Calculated properties

dissociation of adsorbed CH$_3$NH$_2$ into adsorbed CH$_3$NH and H on the Al/Sc-terminated Al$_3$Sc(111) surface; r2SCAN+rVV10//rev-vdW-DF2 (remark: not checked against measurements); reaction energy with each species adsorbed separately: -0.36 eV
the reaction SiBr3Cl* → SiBr3* + Cl* on Si-terminated C54-TiSi2(111); RPBE//rev-vdW-DF2 (remark: not checked against measurements); reaction energy with each species adsorbed separately: -0.41 eV
the reaction Ti(NH2)Br4* → TiBr4* + NH2* on N/Ti-terminated TiN(100); rev-vdW-DF2 (remark: this method puts whole depositions too far uphill); reaction energy with each species adsorbed separately: -0.03 eV
H$_2$(ads) → 2 H(ads) on Mo(110) with 5.3 preadsorbed Cl atoms per nm², 1.12 nm² surface supercell; r2SCAN+rVV10//rev-vdW-DF2 (remark: not checked against measurements); reaction energy with each species adsorbed separately: -1.12 eV
clean Si(001)-(2×1) under −3.0% biaxial strain, reaction Ge (adatom) + Si (top layer) → Ge (top layer) + Si (adatom) (an adatom's exchange into the top layer), surface cell area 2.22 nm²; r2SCAN+rVV10 (remark: not checked against measurements); ΔE$_{rxn}$: 0.30 eV; ΔE$_r$ (product at best site found): 0.06 eV
AlClF(ads) → AlCl(ads) + F(ads) on Al-terminated γ-TiAl(110); rev-vdW-DF2 (remark: this method puts whole depositions too far uphill); reaction energy with each species adsorbed separately: 0.37 eV
methylated amorphous SiO$_2$ with 2.8 × 10¹⁴ Si-CH$_3$/cm² and 1.4 × 10¹⁴ OH/cm² (SiOCH model), reaction OH* + EtOH → OEt* + H2O (EtOH = ethanol), 1.45 nm² surface unit cell; rev-vdW-DF2//r2SCAN+rVV10 (remark: not checked against measurements; one patch of a glass that a learned potential made; the slab may have a lower form); energy change of reaction from isolated reactants to adsorbed products: -0.48 eV; reaction energy between isolated reactants and isolated products: -0.18 eV; ΔE$_{des}$ (gaseous product): 0.30 eV
decomposition of surface-bound CH$_3$C(CH$_2$)OH to surface-bound CH$_3$C(CH)OH and hydrogen adatom on Ru(10$\bar{1}$1); r2SCAN+rVV10//rev-vdW-DF2 (remark: not checked against measurements); reaction energy with each species adsorbed separately: -0.52 eV
glassy As$_2$Se$_3$, reaction As-Se + H2O → As-OH + H-Se of one molecule with one As-Se bond, attack on the As of an AsSe3 unit at one 2.52 Å bond chosen for a low saddle point, leaving Se shared by 2 As with a bridging angle of 87°; PBE0-D3(BJ) on r2SCAN+rVV10 geometries (remark: the same calculation in r2SCAN+rVV10 missed its lab check on reaction energies; a learned potential made the glass; includes a lasting rearrangement of the glass); reaction energy relative to the gas-phase molecule and the pristine glass (negative = exothermic): 0.22 eV
decomposition of surface-bound CH$_2$CHCCH$_2$ to surface-bound CH$_2$CHCCH and hydrogen adatom on Rh(211); optB88-vdW//rev-vdW-DF2 (remark: not checked against measurements); reaction energy with each species adsorbed separately: -0.41 eV
reaction (MeCp)* → cyclo[C(CH2)CHCHCHCH]* + H* on Sc/Si-terminated ScSi(010) (axes c < a < b); r2SCAN+rVV10//rev-vdW-DF2 (remark: not checked against measurements); reaction energy with each species adsorbed separately: 0.04 eV
reaction Ir(CH3C(O)CHC(CH2)O)(acac)2* → Ir(acac)2* + CH3C(O)CHC(CH2)O* on Si-terminated IrSi(011) (axes b < a < c), acac: acetylacetonate; optB88-vdW//rev-vdW-DF2 (remark: this method puts whole depositions too far uphill); reaction energy with each species adsorbed separately: -2.05 eV